Calculated properties

At the r2SCAN level, Cu3Ir in Pm-3m, no. 221 (remark: doubtful: it includes the strain energy of another functional's geometry) shows a mixing energy relative to Ir and Cu in the Fm-3m structure of 114.4 meV per atom.